Calculated properties

4H-AlN (P63mc) / r²SCAN / upper bound on the polarization switching barrier: 300 meV per atom / upper bound to the double-well depth of the polar distortion: 300 meV per atom / upper limit on the intrinsic ferroelectric switching field Esw: 82.7 MV/cm / energy of the nonpolar reference structure relative to the polar phase: 300 meV per atom
Cu2(OH)3Cl (P21/m) / r²SCAN+rVV10 / root-mean-square displacement of Cu along one axis at 0 K: 0.045 Å / root-mean-square displacement of O along one axis at 0 K: 0.059 Å / root-mean-square displacement of H along one axis at 0 K: 0.135 Å / root-mean-square displacement of Cl along one axis at 0 K: 0.063 Å